First-principles data

W(110)-(2×1) with 0.5 ML of O in threefold hollow sites, surface W atom (bonded to O and 10 W; 1.2 Å below the surface's top heavy atom; one of 8 alike) / PBEsol ΔSCF on r2SCAN+rVV10 geometries (remark: its lab check passed, but had no case like this) / core-level W 4f7/2 binding energy (from the Fermi level, calibrated to one measured line) 31.47 eV / core-level W 4f7/2 binding-energy shift (relative to the substrate's own line) 0.08 eV
non-crystalline In–Ga–Zn oxide with [In]:[Ga]:[Zn] = 1:3:6, O atom (bonded to 1 Ga and 2 Zn; to 1 Ga and 3 Zn without the defect; 2.85 Å from the defect) at interstitial H (charge +1; as a hydroxyl; nearest metals Ga at 2.4 Å, Zn at 2.6 Å, Zn at 2.7 Å, Zn at 2.8 Å and Ga at 3.2 Å) / r2SCAN (remark: not checked against measurements; a learned potential made the glass; without the cell's charged background, about 0.2 eV higher per unit of positive charge; with the core hole its sign may differ) / initial-state O 1s binding-energy shift (relative to its element's mean in the defect-free film) -0.10 eV / initial-state O 1s binding-energy shift (relative to the same atom without the defect) -0.24 eV
clean Cu(111) surface, C atom (bonded to 3 F and C) of intact adsorbed CF3COOH, adsorbed at a surface density of 1.14 × 10¹⁴ per cm² / r2SCAN+rVV10 / shortest bond length C-F 1.33 Å / longest bond length C-F 1.34 Å / bond length C-C 1.54 Å / height above the adsorbate-free surface's top heavy atom 4.6 Å
gaseous Se(SiMe3)F, name: fluoro(trimethylsilyl)selenium / B2GP-PLYP-D3(BJ)//ωB97X-D3(BJ) (remark: not checked against measurements) / vertical ionization energy 8.79 eV / adiabatic ionization energy 8.47 eV / vertical electron affinity 0.11 eV / adiabatic electron affinity (the anion is rearranged) 2.00 eV / anion vertical detachment energy (the anion is rearranged) 3.73 eV
hydroxyl-covered monoclinic HfO2(-111) with OH densities of 2.3 nm⁻² (terminal) and 2.3 nm⁻² (bridging), O atom (in C9H17HfN2O3; bonded to O and C) of the adsorbed product of the step O-Hf(C5H5)(NMe2)2* + O3 → O-Hf(C5H5)(NMe2)(NMeCH2-OOOH)* (earlier: HfCp(NMe2)3 binds at O-H and loses NMe2 as HNMe2), adsorbed at a surface density of 0.76 × 10¹⁴ per cm² / r2SCAN ΔSCF on r2SCAN+rVV10 geometries (remark: its lab check passed, but had no case like this; the product may have lower forms) / initial-state part of the O 1s shift (relative to the substrate's own line) 2.65 eV
gas-phase reaction RhH(PF3)4 → Rh(PF3)4 + H / ωB97M-V//PBE0-D3(BJ) (remark: not checked against measurements) / bond dissociation enthalpy at 298 K 321.2 kJ/mol / Gibbs energy of reaction at 298 K and 1 bar 278 kJ/mol / Gibbs energy of reaction at 500 K and 1 bar 249 kJ/mol / Gibbs energy of reaction at 700 K and 1 bar 219 kJ/mol
freestanding (100)-oriented tetragonal ZrO2 (P42/nmc) thin film with a thickness of 8 cation layers, uncapped and unpassivated, modeled in a 1×2 cell, hkl referred to a 3.6 × 3.6 × 5.2 Å unit cell / one-shot HSE06 on r2SCAN+rVV10 orbitals and geometries (remark: not checked against measurements; it may have no barrier to the lower form; only metastable; the k-mesh can miss a band edge) / ionisation energy (face with the higher vacuum level) 6.92 eV / ionisation energy (face with the lower vacuum level) 6.51 eV / electron affinity (face with the higher vacuum level) 2.22 eV / electron affinity (face with the lower vacuum level) 1.81 eV / computed band gap (counting any surface states) 4.70 eV
am-SiO2 with a surface concentration of 4.1 Si-CH3 moieties per nm², surface Si atom (bonded to 3 O, and to O of the adsorbate; 1.2 Å below the adsorbate-free surface's top heavy atom) beside reacted RuO4 (turned into CH3O4Ru (with CH3 from the slab, on Si)), adsorbed at a surface density of 0.69 × 10¹⁴ per cm² / r2SCAN on r2SCAN+rVV10 geometries (remark: one small patch, and a learned potential made the glass; other products may be lower) / Bader charge of Si (ground state) 3.21 e / Bader charge of Si (with the core hole, counting its charge) 3.44 e
amorphous organosilica (SiCOH) with a quarter of its siloxane linkages replaced by Si-CH2-Si (represented by Si32C16O48H32), one Cl2 molecule, one cell's bottleneck, 8 Si/1 C/7 O ring, center 1.45 Å from nearest pristine-glass atom, min. contact 2.40 Å (Cl–H) / r2SCAN on r2SCAN+rVV10 geometries (remark: not checked against measurements; the glass is a bond-switching model; for the intact gas, which may also react with the glass) / barrier to permeation (highest point of the easiest path through the glass, relative to the free gas) 1.17 eV / barrier to diffusion (highest point of the easiest path through the glass, relative to the lowest site) 1.37 eV
bixbyite In2O3 (Ia-3), F on O's site next to N on O's site, charge +1, spin 1/2, about C1 symmetry, nucleus: F with 4 In at 2.28 to 2.37 Å, part of the defect, 2.72 Å from the atom with the most spin / HSE06 / net spin on the atom (in its Voronoi cell) 0.014 electrons / net p spin on the atom (in its PAW sphere) 0.009 electrons
cyclo[C(CH3)CH2CH2CH2CH2] adsorbed on Si-terminated ZrSi2(021) (axes c < a < b) / r2SCAN+rVV10//rev-vdW-DF2 (remark: the same calculation in rev-vdW-DF2 missed its lab check) / formation energy (against CH4(g) and H2(g)) 4.08 eV
Na_ad on free-standing ML 2H-MoTe2 / HSE06 (remark: the spin is unsure; may be a broken-symmetry spin state; such sites, shapes and spins missed their lab check) / net spin moment (charge -1) 0.0 μB
hexagonal aluminum nitride (P63mc, no. 186), B4 structure, fully relaxed (pure) shear in the (10-11)[-12-10] system / r2SCAN / lowest phonon frequency (over a small supercell's wavevectors without the translations, negative if imaginary, at 24.5% shear strain) 4.53 THz
non-crystalline In–Ga–Zn oxide with [In]:[Ga]:[Zn] = 1:1:2, O atom (bonded to 1 In, 1 Ga and 1 Zn; 2.62 Å from the defect) at interstitial H (charge +1; as a hydroxyl; nearest metals In at 2.5 Å, Zn at 2.5 Å, Zn at 2.5 Å, Ga at 2.9 Å and In at 3.2 Å) / r2SCAN (remark: not checked against measurements; a learned potential made the glass; without the cell's charged background, about 0.2 eV higher per unit of positive charge; with the core hole its sign may differ) / initial-state O 1s binding-energy shift (relative to its element's mean in the defect-free film) -0.10 eV / initial-state O 1s binding-energy shift (relative to the same atom without the defect) -0.03 eV
clean (100) surface of TiN, O atom (bonded to N, and to Ti of the surface) of intact adsorbed NO, adsorbed at a surface density of 0.86 × 10¹⁴ per cm² / PBEsol ΔSCF on r2SCAN+rVV10 geometries (remark: its lab check passed, but had no case like this) / core-level O 1s binding energy (from the Fermi level, calibrated to one measured line) 531.46 eV
wurtzite-type AlN with magnesium substituted on 16.7% and silicon on 16.7% of the cation sites, (0001) film, in-plane biaxial strain -1%, a single quasi-random Al32Mg8Si8N48 configuration / LDA (remark: the same calculation in r2SCAN+rVV10 missed its lab check) / optical permittivity perpendicular to c 4.49 / optical permittivity along c 4.73
aqueous-phase ligand exchange [Ru(H2O)6]²⁺ + C2H2N3⁻ → [Ru(C2H2N3)(H2O)5]⁺ + H2O, ligand, in any protonation state: 1,2,4-triazole / ωB97M-V/SMD//B3LYP-D4 with no outer waters (remark: this method missed its lab check; the method's mean absolute error on like measurements is 8.1 log units) / log10 of the binding constant at 25 °C 15.5 / standard Gibbs energy of reaction at 25 °C -88.2 kJ/mol
a-Si:H with 10 at.% H (H12Si108 model), reaction Si-H + H2 → Si-H + H2 of one molecule with one Si-H bond, at one representative 1.5 Å bond, attacked Si with bond lengths Si–H 1.50 Å and Si–Si 2.33, 2.35 and 2.48 Å, leaving H bonded to 1 Si / rev-vdW-DF2 on r2SCAN+rVV10 geometries (remark: barely checked against measurements; a learned potential made the glass; other bonds change too; probably about 0.2 eV too low, to judge by coupled cluster on molecules) / activation barrier (from the molecule's lowest state beside the bond) 2.19 eV
amorphous In-Zn oxide (In:Zn = 1:1), In atom (neighbours O at 2.12, 2.13, 2.15, 2.20 and 2.23 Å; nearest metal Zn at 3.11 Å; 3.04 Å from the defect) at interstitial H (charge +1; as a hydroxyl; nearest metals In at 2.6 Å, Zn at 2.6 Å, In at 2.7 Å, In at 2.9 Å and In at 3.0 Å) / HSE06 on r2SCAN geometries (remark: such values missed their lab check, which had only other elements; a learned potential made the glass; includes a lasting rearrangement of the glass) / quadrupole coupling C_Q of ¹¹⁵In 341 MHz / field-gradient asymmetry η 0.19
Si0.5Ge0.5(100)-(2×1) with one H per dimer atom, after substituting Cl for 6.5 H per nm², reaction H(surface) + HCl(g) → Cl(surface) + H2(g), periodic surface cell, 1.23 nm² in area / r2SCAN+rVV10 (remark: this method missed its lab check on metals; one random arrangement of the alloy) / mean reaction energy (from zero up to this coverage) -0.71 eV / mean reaction energy (from 4.9 per nm² up to this coverage) -0.55 eV
half-reaction [Ti(OH)3(H2O)3]⁺(aq) + e⁻ → [Ti(OH)3(H2O)3](aq) / LC-ωPBE-D3(BJ)/SMD//B3LYP-D4 with no outer waters and a literature proton hydration energy (remark: the same calculation in ωB97M-V/SMD missed its lab check; the method's mean absolute error on like measurements is 0.44 V) / standard reduction potential vs SHE -0.57 V
clean Ru(0001) surface, reaction Ru(EtCp)(dmpd) → C14H19Ru* + H* (by C-H scission; Ru(EtCp)(dmpd) = (2,4-dimethylpentadienyl)(ethylcyclopentadienyl)ruthenium) at a full inhibitor layer of acetylacetone (enol) (bound by Hacac → C5H7O2* + ½ H2; 2.5 per nm²), less one molecule per cell,, surface cell area 1.57 nm², p = 10 Pa / transition-state theory on optB88-vdW//r2SCAN+rVV10 (remark: not checked against measurements; assumes that the H is carried off; with estimated vibrations) / log10 of the net rate per site in s⁻¹, ignoring competing reactions (150 °C) 4.2 / log10 of the net rate per site in s⁻¹, ignoring competing reactions (250 °C) 3.9 / log10 of the net rate per site in s⁻¹, ignoring competing reactions (350 °C) 3.3
clean (110) surface of NiAl, surface Al atom (bonded to 6 Ni and 3 Al, and to O of the adsorbate; 0.2 Å above the adsorbate-free surface's top heavy atom) beside intact adsorbed MoOCl4, adsorbed at a surface density of 1.08 × 10¹⁴ per cm² / r2SCAN ΔSCF on r2SCAN+rVV10 geometries (remark: its lab check passed, but had no case like this; may be in another magnetic state; at best metastable, as a reacted form is lower) / core-level Al 2p3/2 binding-energy shift (relative to the substrate's own line) 0.34 eV / initial-state part of the Al 2p3/2 shift (relative to the substrate's own line) 0.34 eV / final-state (screening) part of the Al 2p3/2 shift (relative to the substrate's own line) 0.00 eV
hydroxylated β-Ga2O3 substrate, (010) face, OH site density 5.8 nm^-2 (terminal) and 5.8 nm^-2 (bridging), reaction O-H* + AlMe2(OiPr) → O-AlMe(OiPr)* + CH4 (first ligand exchange), slab model with a 1.37 nm² lateral cell / r2SCAN+rVV10 / length of the new Al-O bond in the product 1.81 Å